According to r2SCAN+rVV10, a free-standing (11-20) film of 4 cation layers cut from hexagonal (P-3m1) La2O3 (indexed on a 3.9 × 3.9 × 6.1 Å cell, bare) (remark: not checked against measurements; the k-mesh can miss a band edge) has an E_vac − E_CBM(bulk) averaged over both faces of 0.09 eV.

At the r2SCAN-D4//ωB97X-D3(BJ) level, ion-pair dissociation of gaseous PtH into Pt⁺ and H⁻ by electron impact (remark: not checked against measurements) shows a 0 K thermochemical threshold energy of 12.04 eV.

At the r2SCAN ΔSCF on r2SCAN+rVV10 geometries level, a Mo atom (in Cl3MoO; bonded to O and 3 Cl, and to 3 Mo of the surface) of the adsorbed product of the step MoOCl4 → MoOCl3* + Cl* on clean Mo(110) surface (coverage 0.89 per nm²) (remark: its lab check passed, but had no case like this; the product may have lower forms; less sure for a transition metal in a compound) shows a binding energy of the Mo 3d5/2 photoemission line (zero at the Fermi level, calibrated using one measured line) of 228.62 eV, a XPS chemical shift of Mo 3d5/2 from the substrate component of 0.72 eV, an initial-state part of BE(Mo 3d5/2) − BE(substrate Mo 3d5/2) of 0.76 eV and a final-state relaxation term in BE(Mo 3d5/2) − BE(substrate Mo 3d5/2) of -0.04 eV.

At the DFT-PBEsol level, cubic silicon in Fd3̄m, cubic (in compression along [111], other stresses relaxed) shows a compressive load per unit instantaneous area at 12% axial shortening of 18.6 GPa, a compressive load per unit instantaneous area at 14% axial shortening of 20.6 GPa, a compressive load per unit instantaneous area at 16% axial shortening of 22.0 GPa, a compressive load per unit instantaneous area at 18% axial shortening of 22.1 GPa, a compressive load per unit instantaneous area at 19% axial shortening of 22.0 GPa and a compressive load per unit instantaneous area at 20% axial shortening of 20.4 GPa.

At the r2SCAN+rVV10 level, a C atom (bonded to H, C and N; 1.5 Å above the adsorbate-free surface's top heavy atom) of intact adsorbed imidazole on hydroxylated monoclinic HfO2(-111), with 2.3 terminal OH and 2.3 bridging OH per nm² (coverage 0.76 per nm²) shows a r(C-H) of 1.08 angstrom, a d(C–C) of 1.36 angstrom and a r(C-N) of 1.38 angstrom.

At the rev-vdW-DF2//r2SCAN+rVV10 level, the reaction Hf(NMe2)4 → C8H23HfN4* + H* (by C-H scission; Hf(NMe2)4 = tetrakis(dimethylamido)hafnium) at a full inhibitor layer of butyl(dimethylamino)dimethylsilane (bound by SiMe2(nBu)(NMe2) → SiC8H20N* + ½ H2; 1.3 per nm²), less one molecule per cell, on clean Cu(111) surface (1.48 nm² cell) (remark: not checked against measurements; no path to this product was searched) shows a ΔE, separated reactants → adsorbed products of -0.56 eV.

At the RPBE//rev-vdW-DF2 level, SiCl adsorbed on a silicon-terminated CoSi₂(111) slab precovered with 10.8 oxygen atoms per nm² (1.12 nm² cell) (remark: the same calculation in rev-vdW-DF2 missed its lab check on clean surfaces; the surface itself rearranges; the layer rearranges into a lower form than its reference; an adsorbed state may be short-lived; the layer has a lower arrangement that the search missed; may include a further rebuilding of the surface) shows a formation energy E_f with respect to gaseous SiH₄, HCl and H₂ of -0.59 eV and a coverage-induced change in adsorption energy from the clean surface (positive if weaker) of 0.60 eV.

According to ωB97M-V//ωB97X-D3(BJ), gaseous IF2 (name: iodine difluoride) has an I 5p contribution to the orbital occupied by the extra electron at the optimized anion geometry of 80 %, a F 2p contribution to the orbital occupied by the extra electron at the optimized anion geometry of 19 % and a root-mean-square (RMS) radius of the orbital occupied by the extra electron in the geometry-optimized anion of 1.6 angstrom.